compound & symmetry & case & theory & volume [Å³ per atom] \\
\hline
Cs2RbI3 & I4/mmm & +1.5% uniaxial strain along [001] & PBE+D3(BJ) & 55 \\